Task: estimate the LDA+U result for a (11-20) thin film of vanadium gallium oxide VGaO2 (about 8 Å thick (on the ordered crystal's own axes), with In for the outermost Ga) (remark: doubtful).
Answer: net magnetic moment 0.2 μB/atom

Q: What does r2SCAN+D3(BJ) give for a neutral vacant aluminum site (site 1 of 2) in rhombohedral scandium gallium aluminum nitride Sc2GaAl2N5 [#160] (40-atom cell, from the pure elements)?
A: The formation energy is 8.5 eV.